Computed values

r²SCAN predicts that neutral antisite Ta on the Mo sublattice in Mo1 N3 Ta2 (#189) (cell size N_atoms = 36) (remark: doubtful: the cells may differ in a second way, such as a distortion that only some of them made, so their differences needn't come from the stated change) has a DOS near EF (about ±0.4 eV) of 0.284 states/eV per atom.

HSE06 predicts that Pd-site Cd in Ag2 Pd1 Y3 (#164) (1-in-6 replacement) has a DOS near EF (about ±0.4 eV) of 0.555 states/eV per atom.

PET-OMAD-S (machine-learned potential) gives a neutral P vacancy (site 1 of 2) in In5 N3 P2 (#160) (30-atom cell, chemical potentials of the pure elements) a formation enthalpy of 0.2 eV.

rSCAN predicts that Nb1 S3 Se5 W3 (#156) has a DOS near EF (about ±0.4 eV) of 0.244 states/eV per atom.

r²SCAN predicts that the Be1 Te2 Zn1 (010) surface (#8) (4.1 Å thick film) has an IP of 5.7 eV.

r²SCAN gives the Ca2 O4 V1 (010) surface (#55) (13.7 Å thick film) an IP of 2.9 eV.

EAM (force field) gives the Ag3 Pt2 (10-11) surface (#166) (7.2 Å thick film) a surface energy σ of 1.6 J/m².

r²SCAN gives a neutral As vacancy in BaCrNiAs2 (I-4m2) (25-atom cell, from the pure elements) (remark: doubtful) a formation enthalpy of 2.9 eV.

r²SCAN gives a neutral Sr vacancy in Ca1 I1 N1 Sr1 (#187) (32-atom cell, chemical potentials of the pure elements) a formation enthalpy of 4.6 eV.

r²SCAN predicts that the (10-10) surface of VNiGa (P63/mmc) (10.7 Å film) has an electron work function of 5.1 eV.

PBEsol predicts that O3 Re1 Sr1 (#12) has a Hill shear modulus of 40.60 GPa, a Young's modulus (Voigt–Reuss–Hill average) of 106.5 GPa, a polycrystalline Poisson's ratio ν (Hill average) of 0.312, a longitudinal wave velocity of the polycrystalline aggregate of 4.576 km s⁻¹ and a shear sound speed (polycrystalline) of 2.392 km s⁻¹.

HSE06 gives In3GaP4 (Pm-3m) a mean atomic volume of 20 Å3/atom.

PBEsol predicts that Mn1 Pd8 (#139) has a C13 of 169.8 GPa, a C33 of 236.6 GPa, a C44 of 95.70 GPa, a largest single-site spin moment (m_max) of 3.882 μB, a polycrystalline Poisson's ratio ν (Hill average) of 0.351 and a longitudinal wave velocity of the polycrystalline aggregate of 4.894 km s⁻¹.

PBEsol gives the (010) surface of LaAsS (Pnma) (7.9 Å film) an IP of 4.3 eV.

PET-OMat-S+D3(BJ) (machine-learned potential) predicts that S-site Zn (site 2 of 3) in zirconium trisulfide (#11) (1-in-36 replacement) has an energy of substitution of 0.8 eV.

PBEsol gives Au4 Ga4 Ni1 Pd3 Pt4 (#107) a DOS near EF (about ±0.4 eV) of 0.302 states/eV per atom, a Hill shear modulus of 52.22 GPa, a Young's modulus (Voigt–Reuss–Hill average) of 143.9 GPa, a highest Γ-point phonon frequency of the simulation cell of 255.7 cm-1, a PtPdAuGa–PtNiAuGa mixing energy (P4mm endmembers as reference) of 9.231 meV atom⁻¹ and a polycrystalline Poisson's ratio ν (Hill average) of 0.378.

r²SCAN predicts that a neutral H interstitial in CoPd6Zn (P4/mmm) (32-atom cell) has a DOS near EF (about ±0.4 eV) of 0.831 states/eV per atom, a spin polarization around the Fermi energy of -22.17 %, a net spin magnetisation per cell of 12.72 μB and a largest single-site spin moment (m_max) of 2.303 μB.

r²SCAN predicts that a (111)-oriented slab of Rh3 Ta1 (thickness: approx. 11 Å) has an electron work function of 5.0 eV.

PBEsol+DMFT gives O-site H (next to 1 Hf and 2 Zr) in Hf1 O8 Ti1 Zr2 (#12) (1-in-24 replacement) a maximum dynamically screened moment of a d shell in the paramagnetic state of 0.972 μB and an instantaneous d-shell moment (maximum over sites) of 1.369 μB.

HSE06 gives a (110)-oriented slab of Al3 Zr2 (slab thickness ca. 9 Å, Miller indices {210} in the underlying cubic lattice, Sn substitution at the outermost Al positions) an electron work function of 3.7 eV.

LDA gives Ca-site W in cubic inverse perovskite Ca3GeO (1-in-24 replacement) (remark: doubtful: it includes the strain energy of another functional's geometry) an energy of substitution of 5.4 eV.

SevenNet-0 (machine-learned potential) predicts that neutral antisite Ag on the Ta sublattice in Ag1 Co4 Ta1 (#216) (24-atom cell, chemical potentials of the pure elements) has a formation enthalpy of 1.4 eV.

r²SCAN predicts that Cu substituting for Al in TaCo2Al (Fm-3m) (1 in 8) has a lattice constant a of 5.905 Å, a ⟨dNN⟩ (dopant site, 8-fold coordination) of 2.592 Å and a per-atom volume change ΔV/V0 of -0.854 %.

vdW-DF-C09 predicts that a (101)-oriented slab of Au3 Mg1 Zr2 (~12 Å thick ({301} of the parent tetragonal lattice), outermost Au replaced by Cu) has a computed band gap Eg of 0.0 eV.

HSE06+D3(BJ) predicts that neutral antisite Se on the Sn sublattice in Ge1 S1 Se3 Sn1 (#12) (24-atom cell, chemical potentials of the pure elements) (remark: doubtful: it includes the strain energy of another functional's geometry) has a formation enthalpy of 2.4 eV.

PET-MAD-S 1.6 (machine-learned potential) gives Au4 Ge1 Mg2 S6 Se2 Si1 (#8) a mean atomic volume of 22 Å3/atom.

LDA gives potassium phosphide (#194) a computed band gap Eg of 0.2 eV.

PBEsol predicts that the (10-10) surface of Pd2NiAu (R-3m) (5.6 Å film) has an electron work function of 5.1 eV.

r2SCAN+rVV10 gives the Mg2 Pd1 Sn2 (001) surface (#141) (9.8 Å thick film) (remark: doubtful: it includes the strain energy of another functional's geometry) a surface energy σ of 0.9 J/m².

rev-vdW-DF2 predicts that Ga2Te4S (C2/m) (remark: doubtful: the cell and its end members may not have kept one structure) has a Ga2Te5–Ga2S5 mixing energy (C2/m endmembers as reference) of 102.9 meV atom⁻¹.

HSE06+D3 predicts that an ultrathin sheet of S1 Sb2 Te2 (#166) (1-layer slab) has a computed band gap Eg of 1.1 eV.

MS2 gives Ge2 Hf1 Ta2 Ti1 (#107) a DOS near EF (about ±0.4 eV) of 0.538 states/eV per atom.